Computed values

hexagonal InN (indium nitride) (P63mc), Si replacing In at the I_1 fault, (0001) plane,, in the q = +1 charge state by PBEsol on r2SCAN geometries (remark: not checked against measurements) → dopant segregation energy at the site closest to the fault plane, taken from the side of the polar fault with the lower dopant energy, negative values meaning segregation is favored 0.026 eV, dopant segregation energy at the most favorable site near the fault, taken from the side of the polar fault with the lower dopant energy, negative values meaning segregation is favored 0.006 eV
cubic C (carbon) (Fd-3m), H interstitial at the (111) coherent twin boundary, in the q = +1 charge state by PBEsol on r2SCAN geometries (remark: not checked against measurements) → minimum segregation energy over the fault sites (E_seg < 0 when bound) -0.234 eV
cubic Al3Sc (scandium trialuminide) (Pm-3m), ruthenium on an aluminum site at an antiphase domain boundary lying on (111), rigid-body shift (1/2)[1-10] by RPBE on rescaled r2SCAN geometries (VASP) (remark: not checked against measurements) → E_seg at the site nearest the fault plane, negative for binding 0.128 eV, ΔE_seg (most favorable site near the fault, negative = segregation favored) -0.230 eV
cubic Cu (copper) (Fm-3m), As_Cu at the ESF on the (111) plane by r2SCAN (remark: not checked against measurements) → E_seg at the site nearest the fault plane, negative for binding -0.132 eV